{"compound": "NiAl", "space_group": "Pm-3m", "system": "interstitial P (P_i) diffusion, at the energy maximum along the 3D migration pathway, 6 Ni and 3 Al around P, host Al pushed off regular sites", "method": "DFT (r2SCAN)", "remark": "rough, from a coarse k-mesh", "Ω_rel [Å3]": 22.5}